Compound & System & Theory & Remark & Result \\
\hline
hydroxylated monoclinic HfO2(-111), with 2.3 terminal OH and 2.3 bridging OH per nm² & F atom (bonded to Hf of the surface) of reacted CF2 (split into CHF (with H from the slab, on O) and F (on Hf)), coverage 0.76 per nm² & HSE06 ΔSCF on r2SCAN+rVV10 geometries & not checked against measurements; other products may be lower & F 1s binding energy shift relative to F bonded to C in gas-phase CF$_{2}$ -6.21 eV \\
amorphous SiO2 with 4.1 OH per nm² & F atom (in a molecule with no bond to the surface; bonded to C; F-C 1.31 Å; one of 4 alike) of intact adsorbed hexafluorobutadiene, coverage 0.69 per nm² & r2SCAN ΔSCF on r2SCAN+rVV10 geometries & not checked against measurements; one small patch, and a learned potential made the glass; the surface is metastable, as it has a lower form & ΔBE(F 1s) vs. F bonded to C at 1.31 Å in C$_{4}$F$_{6}$(g) -0.80 eV; initial-state part of the F 1s shift (relative to F bonded to C in gaseous C4F6, 1.31 Å from its heavy neighbour) 0.03 eV; final-state (screening) part of the F 1s shift (relative to F bonded to C in gaseous C4F6, 1.31 Å from its heavy neighbour) -0.83 eV \\
non-crystalline Al$_{2}$O$_{3}$ carrying 7.2 fluorine atoms per nm² of surface & F atom (bonded to Al of the surface) of reacted SiF4 (split into F3Si (on Al, F and O) and F (on Al)), areal coverage of 0.90 per square nanometer & HSE06 ΔSCF on r2SCAN+rVV10 geometries & not checked against measurements; one small patch, and a learned potential made the glass; the surface is metastable, as it has a lower form; other products may be lower & F 1s binding energy shift relative to F bonded to Si in gas-phase SiF$_{4}$ -3.48 eV \\
ruthenium (0001) bearing a complete H adlayer in the fcc positions & F atom (in C2H2F3O2; bonded to C; one of 3 alike) of reacted CF3COOH (turned into C2H2F3O2 (with H from the slab, on Ru)), areal coverage of 0.99 per square nanometer & RPBE ΔSCF on r2SCAN+rVV10 geometries & not checked against measurements; other products may be lower & F 1s core-electron binding energy shift (ΔCEBE) relative to F bound to C in an isolated CF$_{3}$COOH molecule once the adsorbate-free substrate's work function is added -1.83 eV \\
clean Mo(110) & F atom (in F4Mo; bonded to Mo) of reacted MoF6 (split into F4Mo (on Mo) and 2 × F (on Mo)), areal coverage of 0.89 per square nanometer & r2SCAN ΔSCF on r2SCAN+rVV10 geometries & not checked against measurements; other products may be lower & F 1s core-electron binding energy shift (ΔCEBE) relative to F bound to Mo in an isolated MoF$_{6}$ molecule once the adsorbate-free substrate's work function is added -4.67 eV; F 1s XPS shift due to initial-state effects, relative to Mo-bound F in MoF$_{6}$ vapor, after adding the work function of the surface without adsorbate -1.88 eV; final-state relaxation contribution to the F 1s chemical shift from fluorine bonded to molybdenum in the free MoF$_{6}$ molecule, vacuum-referenced by adding the adsorbate-free surface's work function -2.79 eV \\
clean a-InGaZnO$_{4}$ slab & F atom (bonded to Xe, and to In of the surface) of intact adsorbed XeF2, areal coverage of 0.86 per square nanometer & r2SCAN ΔSCF on r2SCAN+rVV10 geometries & not checked against measurements; one small patch, and a learned potential made the glass; at best metastable, as a reacted form is lower; less sure, as electrons probably drifted into a level that the hole pulls down & F 1s binding energy shift relative to F bonded to Xe in gas-phase XeF$_{2}$ -0.31 eV; F 1s final-state shift (screening part only) vs. Xe-bonded F in XeF$_{2}$(g) -2.21 eV \\
Si(100)-(2×1), with one OH and one H on each dimer, and every OH on the same side of the row & F atom (bonded to Si of the surface) of reacted hexafluorobutadiene (split into C4F5 (on Si) and F (on Si)), coverage 0.85 per nm² & HSE06 ΔSCF on r2SCAN+rVV10 geometries & not checked against measurements; other products may be lower & ΔBE(F 1s) vs. F bonded to C at 1.35 Å in C$_{4}$F$_{6}$(g) -3.66 eV \\
pristine RuAl(110) & F atom (bonded to Al and 2 Ru of the surface) of reacted NF3 (split into N (on Al and Ru) and 3 × F (on Al and Ru)), areal coverage of 1.00 per square nanometer & PBEsol ΔSCF on r2SCAN+rVV10 geometries & not checked against measurements; other products may be lower & F 1s core-electron binding energy shift (ΔCEBE) relative to F bound to N in an isolated NF$_{3}$ molecule once the adsorbate-free substrate's work function is added -5.57 eV \\
(2×2) phase of fcc-site O on Ir(111) at 1/4 ML coverage & F atom (bonded to Ir of the surface; one of 2 alike) of reacted SF4 (split into F2OS (with O from the slab, on Ir) and 2 × F (on Ir)), areal coverage of 0.98 per square nanometer & r2SCAN ΔSCF on r2SCAN+rVV10 geometries & not checked against measurements; other products may be lower & shift in fluorine 1s binding energy, referred to the vacuum level by adding the adsorbate-free surface's work function, from the average for nonequivalent S-bonded F atoms in SF$_{4}$ vapor -6.39 eV; initial-state part of the F 1s shift (relative to F bonded to S in gaseous SF4, the mean over its unlike such atoms, after adding the adsorbate-free surface's work function) -2.43 eV; final-state (screening) part of the F 1s shift (relative to F bonded to S in gaseous SF4, the mean over its unlike such atoms, after adding the adsorbate-free surface's work function) -3.96 eV \\